1. fluorite-type PtAl2 (Fm-3m), (110) surface, 12.5 Å film: PBE calculated band gap 0.0 eV [measured: bulk PtAl2 (Fm-3m): band gap = 0 eV (a metal, no gap)]
2. (001) B1 cadmium sulphide surface, film thickness 10.8 Å: LDA (remark: doubtful: the gap is so narrow that the bands may be crossed or inverted) calculated band gap 0.1 eV [measured: bulk CdS (phase not stated): band gap = 2.4 eV (bulk crystal)]